{"compound": "wurtzite GaN", "space_group": "P63mc", "system": "Mn on Ga's site next to interstitial Be, charge +2, Cs symmetry, atom: the defect's Be, with 3 N and 5 Ga as neighbours", "method": "DFT-r2SCAN", "Einstein wavenumber ν̃_E in the stiffest direction with the remaining atoms held fixed [cm-1]": 779, "single-atom vibrational frequency along the axis of intermediate stiffness with all other atoms frozen [cm-1]": 718, "ν̃_E (softest axis, all other atoms fixed) [cm-1]": 504}